Calculated properties

formula & space group & method & formation energy per atom [eV per atom] \\
\hline
CuMgScSe3 & No. 11 & DFT-r2SCAN & -1.28 \\
C3MoV2W & No. 8 & DFT-r2SCAN & -0.32 \\